Simulation summary

* orthorhombic BaPr2NiO5 (#71): r2SCAN+U conduction-band effective mass along c 0.59 m₀, electron effective mass me* along the b direction 0.88 m₀, me*[100] 3.0 m₀
* LiTlHfCl6 (P-31c): r2SCAN+rVV10 shifted to the HSE06 gap long-wavelength index of refraction 1.84, electronic part of the relative permittivity (εel) 3.39, real part of the complex refractive index at 589 nm 1.89, zero-frequency electronic birefringence Δn(0) 0.027, birefringence Δn at 589 nm 0.033, Vd 25
* hexagonal Zr5AgGe3 (#193): r²SCAN volume-specific absorption cross-section σ_abs/V of a small sphere in H₂O (400–700 nm) 15 μm²/μm³, volume-specific absorption cross-section σ_abs/V of a small sphere in H₂O (700–1350 nm) 5.4 μm²/μm³
* trigonal CsAgTcF6 (#163): r2SCAN shifted to the HSE06 gap long-wavelength index of refraction 1.50, electronic part of the relative permittivity (εel) 2.24, real part of the complex refractive index at 589 nm 1.51, zero-frequency electronic birefringence Δn(0) 0.023, birefringence Δn at 589 nm 0.027, Vd 50